First-principles data

Q: What does r²SCAN give for a Pd interstitial (Pd(i)) in cuprite Cu2O (remark: the spin is unsure; a lower state may be missing)?
A: The unpaired electrons (charge 0) is 0.0, the unpaired electrons (charge -1) is 1 and the local moment on the Pd atom (charge -1, in its PAW sphere) is 0.07 μB.

Task: estimate the r²SCAN result for a Ru substitutional on Zn (RuZn) in zincblende ZnS (remark: the spin is unsure).
Answer: unpaired electrons (charge +2) 0.0, unpaired electrons (charge +1) 1, unpaired electrons (charge -1) 3, local moment on the Ru atom (charge +1, in its PAW sphere) 0.69 μB and local moment on the Ru atom (charge -1, in its PAW sphere) 2.20 μB

Q: What does r²SCAN give for an In substitutional on La (InLa) in C-type La2O3 (on the 8a site with 6 O neighbours at a mean 2.45 Å)?
A: The unpaired electrons (charge +2) is 0.0, the unpaired electrons (charge +1) is 1, the unpaired electrons (charge 0) is 0.0 and the unpaired electrons (charge -2) is 0.0.

Task: estimate the r²SCAN result for a Pd interstitial (Pd(i)) in B4C (Cm) (remark: the spin is unsure; a lower state may be missing).
Answer: unpaired electrons (charge +2) 0.0, unpaired electrons (charge +1) 1, unpaired electrons (charge 0) 0.0, unpaired electrons (charge -2) 0.0 and local moment on the Pd atom (charge +1, in its PAW sphere) 0.29 μB

Task: estimate the r²SCAN result for a B interstitial (B(i)) in Zn4SeS3 (P-43m) (an ordered alloy) (remark: the spin is unsure; a lower state may be missing).
Answer: unpaired electrons (charge +3) 0.0, unpaired electrons (charge +1) 0.0, unpaired electrons (charge 0) 1, unpaired electrons (charge -1) 0.0 and local moment on the B atom (charge 0, in its PAW sphere) 0.20 μB

Q: What does r²SCAN give for a Re substitutional on B (ReB) in Al7BN8 (Cm) (an ordered alloy) (remark: the spin is unsure)?
A: The unpaired electrons (charge +4) is 0.0, the unpaired electrons (charge +3) is 1, the unpaired electrons (charge +2) is 2, the unpaired electrons (charge +1) is 1, the unpaired electrons (charge 0) is 0.0 and the unpaired electrons (charge -2) is 2.

Q: What does r²SCAN give for vanadium (V, which isn't a vacancy) on Ti's site in Pb2ZrTiO6 (R3m)?
A: The unpaired electrons (charge +1) is 0.0, the unpaired electrons (charge 0) is 1, the unpaired electrons (charge -1) is 2, the unpaired electrons (charge -2) is 3, the local moment on the V atom (charge 0, in its PAW sphere) is 0.97 μB and the local moment on the V atom (charge -1, in its PAW sphere) is 1.76 μB.

Task: estimate the r²SCAN result for a P substitutional on O (PO) in rutile GeO2 (P4_2/mnm).
Answer: unpaired electrons (charge +7) 0.0

Task: estimate the r²SCAN result for a Ti interstitial (Ti(i)) in Al8SbAs7 (F-43m) (an ordered alloy) (remark: the spin is unsure; a lower state may be missing).
Answer: unpaired electrons (charge +2) 2, unpaired electrons (charge +1) 3, local moment on the Ti atom (charge +2, in its PAW sphere) 1.45 μB and local moment on the Ti atom (charge +1, in its PAW sphere) 1.85 μB

Q: What does r2SCAN+rVV10 give for a N substitutional on Se (NSe) in orthorhombic Sb2Se3 (on the 4c site with 3 Sb neighbours at a mean 2.87 Å)?
A: The unpaired electrons (charge +4) is 1, the unpaired electrons (charge +1) is 0.0, the unpaired electrons (charge -1) is 0.0 and the local moment on the N atom (charge +4, in its PAW sphere) is 0.38 μB.

Q: What does r²SCAN give for a Bi substitutional on Mg (BiMg) in Zn3MgSe4 (P-43m) (an ordered alloy)?
A: The unpaired electrons (charge +1) is 0.0 and the unpaired electrons (charge 0) is 1.

Task: estimate the r2SCAN+rVV10 result for a K substitutional on In (KIn) in AlIn3As4 (P-43m) (an ordered alloy) (remark: the spin is unsure).
Answer: unpaired electrons (charge 0) 2, unpaired electrons (charge -1) 1, unpaired electrons (charge -2) 0.0 and local moment on the K atom (charge 0, in its PAW sphere) 0.07 μB

Q: What does r2SCAN+rVV10 give for Bi on Zn's site in ZnTe (F-43m)?
A: The unpaired electrons (charge +1) is 0.0, the unpaired electrons (charge 0) is 1, the unpaired electrons (charge -1) is 0.0 and the local moment on the Bi atom (charge 0, in its PAW sphere) is 0.45 μB.

Task: estimate the r²SCAN result for a Pt substitutional on Ga (PtGa) in Al3GaP4 (P-43m) (an ordered alloy) (remark: the spin is unsure).
Answer: unpaired electrons (charge +2) 1, unpaired electrons (charge -2) 1, local moment on the Pt atom (charge +2, in its PAW sphere) 0.25 μB and local moment on the Pt atom (charge -2, in its PAW sphere) 0.35 μB

Task: estimate the r²SCAN result for a Ge substitutional on As (GeAs) in Al3InAs4 (P-43m) (an ordered alloy).
Answer: unpaired electrons (charge 0) 1, unpaired electrons (charge -1) 0.0 and local moment on the Ge atom (charge 0, in its PAW sphere) 0.19 μB

Q: What does r²SCAN give for a Ta interstitial (Ta(i)) in wurtzite BeO (P6_3mc) (remark: the spin is unsure; a lower state may be missing; the guest may have taken a host atom's site)?
A: The unpaired electrons (charge +4) is 1, the unpaired electrons (charge +3) is 2 and the unpaired electrons (charge +1) is 2.

Task: estimate the r²SCAN result for a Bi substitutional on Se (BiSe) in Zn7MgSe8 (F-43m) (an ordered alloy, on the 16e site with 4 Zn neighbours at a mean 2.47 Å) (remark: the spin is unsure).
Answer: unpaired electrons (charge +1) 2, unpaired electrons (charge 0) 1, unpaired electrons (charge -1) 0.0, local moment on the Bi atom (charge +1, in its PAW sphere) 0.80 μB and local moment on the Bi atom (charge 0, in its PAW sphere) 0.39 μB

Q: What does r²SCAN give for a W interstitial (W(i)) in ordered inverse spinel SnZn2O4 (P4_122) (remark: the spin is unsure; a lower state may be missing; the guest may have taken a host atom's site)?
A: The unpaired electrons (charge +6) is 0.0, the unpaired electrons (charge +5) is 1 and the unpaired electrons (charge +4) is 2.

Q: What does r2SCAN+rVV10 give for Ca on In's site in zinc-blende InSb (F-43m)?
A: The unpaired electrons (charge 0) is 1, the unpaired electrons (charge -1) is 0.0 and the local moment on the Ca atom (charge 0, in its PAW sphere) is 0.03 μB.

Task: estimate the r²SCAN result for a Ta interstitial (Ta(i)) in ZnMgO2 (Pmc2_1) (an ordered alloy) (remark: the spin is unsure; a lower state may be missing).
Answer: unpaired electrons (charge +5) 0.0, unpaired electrons (charge +4) 1, unpaired electrons (charge +3) 0.0 and unpaired electrons (charge +1) 0.0

Task: estimate the r²SCAN result for a Pt substitutional on In (PtIn) in wurtzite InN (P6_3mc) (remark: the spin is unsure; a lower state may be missing).
Answer: unpaired electrons (charge +3) 0.0, unpaired electrons (charge +2) 1 and local moment on the Pt atom (charge +2, in its PAW sphere) 0.40 μB

Q: What does r²SCAN give for Ge on P's site in InAl3P4 (P-43m) (an ordered alloy) (remark: the spin is unsure)?
A: The unpaired electrons (charge 0) is 1, the unpaired electrons (charge -1) is 0.0 and the local moment on the Ge atom (charge 0, in its PAW sphere) is 0.21 μB.

Q: What does r2SCAN+rVV10 give for a Bi substitutional on Se (BiSe) in 2H-MoSe2?
A: The unpaired electrons (charge 0) is 1, the unpaired electrons (charge -1) is 0.0 and the local moment on the Bi atom (charge 0, in its PAW sphere) is 0.16 μB.

Q: What does r2SCAN+rVV10 give for Sn on Se's site in rock-salt PbSe (Fm-3m) (remark: the spin is unsure)?
A: The unpaired electrons (charge +4) is 0.0, the unpaired electrons (charge 0) is 2 and the local moment on the Sn atom (charge 0, in its PAW sphere) is 0.42 μB.

Q: What does r²SCAN give for Br on N's site in GaAl7N8 (Cm) (an ordered alloy, on the 4b site with 3 Al + 1 Ga neighbours at a mean 1.90 Å)?
A: The unpaired electrons (charge +1) is 1 and the local moment on the Br atom (charge +1, in its PAW sphere) is 0.00 μB.

Task: estimate the r²SCAN result for an Ag interstitial (Ag(i)) in ZrHfO4 (Cmmm) (remark: the spin is unsure; a lower state may be missing).
Answer: unpaired electrons (charge +3) 0.0, unpaired electrons (charge +2) 1, unpaired electrons (charge +1) 0.0, unpaired electrons (charge -1) 0.0 and local moment on the Ag atom (charge +2, in its PAW sphere) 0.38 μB

Task: estimate the r²SCAN result for a C substitutional on O (CO) in bixbyite In2O3 (Ia-3).
Answer: unpaired electrons (charge +6) 0.0

Task: estimate the r²SCAN result for a Ti substitutional on C (TiC) in Si2CN4 (Aea2) (remark: the spin is unsure).
Answer: unpaired electrons (charge +2) 0.0, unpaired electrons (charge +1) 1, unpaired electrons (charge 0) 0.0, unpaired electrons (charge -1) 1, unpaired electrons (charge -2) 0.0 and unpaired electrons (charge -3) 1

Q: What does r²SCAN give for Rh on Y's site in rhombohedral YOF (R-3m) (remark: the spin is unsure)?
A: The unpaired electrons (charge +3) is 1, the unpaired electrons (charge +2) is 0.0, the unpaired electrons (charge +1) is 1, the unpaired electrons (charge 0) is 2, the unpaired electrons (charge -1) is 1 and the unpaired electrons (charge -2) is 0.0.

Q: What does r²SCAN give for a P substitutional on O (PO) in cassiterite (SnO2)?
A: The unpaired electrons (charge +7) is 0.0.

Q: What does r2SCAN+rVV10 give for an Au substitutional on As (AuAs) in α-As2Se3 (on the 4e site with 3 Se neighbours at a mean 2.43 Å) (remark: the spin is unsure)?
A: The unpaired electrons (charge +2) is 0.0, the unpaired electrons (charge -1) is 1, the unpaired electrons (charge -2) is 0.0 and the local moment on the Au atom (charge -1, in its PAW sphere) is 0.17 μB.